Simulation summary

We ran Meep, on r²SCAN on W8CuAl5 (P4/mmm, #123) and found that its 365 nm extinction ratio as a wire-grid polarizer is 44.8 dB and its transmission of the wire grid at 365 nm is 61 %. When Pr3HfSb5 (P63/mcm, #193) (nonmagnetic calculation) is calculated with r2SCAN, the formation enthalpy is -1.09 eV per atom. We ran HSE06 on Ca3PbS4 (I4/mmm, #139) (carriers: both) (remark: or more) and found that its effective mass m* of electrons along the axis of largest mass from the HSE06 hybrid functional is 50 m0 and its HSE06 hole effective mass along the heaviest direction is 50 m0. When Na2YScS4 (R-3m) is calculated with r2SCAN, the G is 36 GPa and the E-modulus is 87 GPa. We ran a model fitted to full electron-phonon transport (PBEsol, on bands fitted to HSE06's) on HgZn3S4 (P-43m, #215) (carriers: electrons) and found that its maximum n-type power factor (direction-averaged, from a model fitted to full matrix elements) is 4.1 μW/(cm K²). We ran Boltzmann transport in two models of scattering (r²SCAN's bands fitted to HSE06's, with spin-orbit coupling) on Ag2MgGeTe4 (I-42m, #121) (temperature: 900, bands: hse06, doping: 19) and found that its two-signed thermoelectric power at T = 900 K is -70 μV/K. When γ-GeSe (P63mc, #186) is calculated with r²SCAN+rVV10, the G is 22 GPa and the E-modulus is 55 GPa. We ran r2SCAN on CsNb2O6 (Fd-3m) and found that its formation enthalpy is -2.56 eV per atom. When GaPSe2S2 (C2, #5) is calculated with DD-r²SCANH with spin-orbit coupling, the Eg^dir − Eg (DD-r2SCANH) is 0.31 eV. We ran r2SCAN on Sc3ZnAl7Ge (Pmmm, #47) and found that its formation enthalpy is -0.46 eV per atom. When KNaSb2O6 (R-3, #148) (wavelength: 248, thickness: 2000, diameter: 50, bias: 3, gap: HSE06, bands: semilocal) is calculated with HSE06, with r²SCAN's spin-orbit correction, the calculated photodiode band gap is 4.67 eV. When Sn13O24 (P42/m) is calculated with r2SCAN, the formation enthalpy is -1.80 eV per atom. We ran r2SCAN on V3BC2 (Cmcm, #63) and found that its D_calc is 5.76 g/cm³, its decomposition energy ΔEd (compound minus competing phases) is 46 meV/atom, its cohesive energy per atom is 6.57 eV per atom and its density of states at the Fermi energy is 0.46 per eV per atom. When Na2PbNiO4 (C2/m) (temperature: 300) is calculated with Boltzmann equation in r²SCAN+U, the mode-averaged phonon linewidth normalized by frequency at 300 K in r2SCAN with a Hubbard U correction is 2.4 %. We ran r²SCAN+U on CuRhO2 (R-3m, #166) and found that its formation enthalpy is -0.65 eV per atom. We ran HSE06, on the structure from r²SCAN on V2O3(SeO3)2 (P21/c, #14) and found that its HSE06 electronic dielectric constant is 4.14. We ran r²SCAN+rVV10 on CuGaGe2P4 (I-42m) and found that its bulk elastic modulus is 94 GPa. When the (01-13) surface of GeBrCl (P3m1) is calculated with r2SCAN, the γ_surf is 0.01 J m⁻². We ran r2SCAN on Fe4CoNi2(10-11) surface (R-3m, #166) and found that its work function is 4.05 eV. We ran PBEsol on ScNb2MoC3H (R3m, #160) and found that its D_calc is 7.01 g/cm³, its decomposition energy ΔEd (compound minus competing phases) is 94 meV/atom and its density of states at the Fermi energy is 0.35 per eV per atom. We ran HSE06 on ZnBe3Se4 (I-42m, #121) and found that its calculated min. direct gap is 3.54 eV and its calculated SOC-corrected band gap is 3.39 eV. When Au3TiTa3O11 (R-3c, #167) is calculated with r2SCAN, the atomic volume is 12.1 Å³/atom. We ran HSE06 on Li3LaTi2Nb2O12 (Pn-3, #201) and found that its optical dielectric constant is 5.26, its frequency of the lowest Γ-point optical mode is -106 cm^-1 and its highest Γ-point phonon frequency including LO–TO splitting is 865 cm^-1. When Al2CO (I-42d, #122) is calculated with r2SCAN, the D_calc is 3.05 g/cm³, the decomposition energy ΔEd (compound minus competing phases) is 102 meV/atom and the cohesive energy per atom is 5.82 eV per atom. In the lab, Al2CO (wurtzite, P63mc) shows a density of 3.09 g/cm³ (X-ray density).